Calculated properties

LaRh3 (R-3m, rhombohedral) by DFT-r2SCAN → interband ε2 (3 eV) 17, interband ε2 (5 eV) 8.7